Computed values

[TPSS] CaF2-type Ga2Pt, +2% strain along [001], no Poisson relaxation: DOS within ~0.2 eV of E_F = 0.404 states/eV per atom, mean Fermi velocity ⟨v_F⟩ = 10.05 10⁵ m/s, strain energy = 2.708 meV/atom, uniaxial tensile stress (negative in compression) = 2.647 GPa
[DFT (PBEsol)] LaGa6Pd [P4/mmm] (remark: doubtful): DOS within ~0.2 eV of E_F = 0.299 states/eV per atom
[r2SCAN+SOC] Ta4Au [Fmmm], -3% biaxial strain in the (010) plane, other dimensions held: DOS within ~0.2 eV of E_F = 0.816 states/eV per atom
[optB86b-vdW] FeCo2Ga [Fm-3m], +0.8% biaxial strain in the (001) plane: DOS within ~0.2 eV of E_F = 0.294 states/eV per atom, mean Fermi velocity ⟨v_F⟩ = 5.784 10⁵ m/s, spin polarization near the Fermi level = 49.50 %, maximum spin magnetic moment on a single atom = 2.731 Bohr magnetons, strain energy = 1.014 meV/atom, half-trace of the in-plane stress tensor (compression negative) = 1.812 GPa
[DFT (PBEsol)] Al3NiPtRh [P4mm, no. 99]: DOS within ~0.2 eV of E_F = 0.361 states/eV per atom, shear modulus (VRH average) = 64.48 GPa, aggregate Young's modulus Y (VRH) = 174.2 GPa, elastic stiffness coefficient c11 = 248.0 GPa, elastic stiffness coefficient c12 = 155.2 GPa, elastic stiffness coefficient c13 = 181.3 GPa
[WC] AlIn2Zr [I4/mmm, no. 139]: DOS within ~0.2 eV of E_F = 0.348 states/eV per atom, mean Fermi velocity ⟨v_F⟩ = 6.272 10⁵ m/s
[HSE06 hybrid DFT] TiW3 [P4/nmm]: DOS within ~0.2 eV of E_F = 0.703 states/eV per atom
[DFT (PBEsol)] Cu2NiMn [I4/mmm, no. 139]: DOS within ~0.2 eV of E_F = 0.457 states/eV per atom, mean Fermi velocity ⟨v_F⟩ = 4.945 10⁵ m/s, spin polarization near the Fermi level = -4.44 %, shear modulus (VRH average) = 68.34 GPa, aggregate Young's modulus Y (VRH) = 180.9 GPa, elastic stiffness coefficient c11 = 215.2 GPa
[rev-vdW-DF2] GeSe2 [R-3m, no. 166], in the HfSe2 lattice: DOS within ~0.2 eV of E_F = 0.603 states/eV per atom, mean Fermi velocity ⟨v_F⟩ = 2.796 10⁵ m/s
[HSE06 hybrid DFT] TiW2Se4Te2 [P3m1, no. 156]: DOS within ~0.2 eV of E_F = 0.194 states/eV per atom
[r2SCAN+D3(BJ)] GaRh2Ba [R-3m, no. 166]: DOS within ~0.2 eV of E_F = 0.668 states/eV per atom, mean Fermi velocity ⟨v_F⟩ = 3.870 10⁵ m/s
[DFT (PBEsol)] Zr4CN3 [R-3m], +3% shear strain between [0001] and [1-100]: DOS within ~0.2 eV of E_F = 0.295 states/eV per atom, strain energy = 6.375 meV/atom, shearing stress = 5.665 GPa